DFT results

r2SCAN predicts that AuCuZr2 (P4mm, No. 99) has an absorption of a small sphere in water (400 to 700 nm) of 11 μm²/μm³ and an absorption of a small sphere in water (700 to 1350 nm) of 4.7 μm²/μm³.